According to PBEsol on rescaled r²SCAN geometries, P trapped at a vacancy of Al in TiAl3 [I4/mmm] (the lowest of the inequivalent Al sites, P next to 4 Ti and 8 Al) (remark: not checked against measurements) has a binding energy of interstitial P to the vacancy (positive if they attract, without zero-point energy) of 4.62 eV and a binding energy of interstitial P to the vacancy (positive if they attract, with zero-point energy from r2SCAN) of 4.64 eV.

According to RPBE on rescaled r²SCAN geometries, P bound to the Mo vacancy in Mo$_{3}$Si [Pm-3n, No. 223] (P with 6 Mo and 3 Si neighbors) (remark: not checked against measurements) has a binding energy of interstitial P to the vacancy (positive if they attract, without zero-point energy) of 5.86 eV and a binding energy of interstitial P to the vacancy (positive if they attract, with zero-point energy from r2SCAN) of 5.88 eV.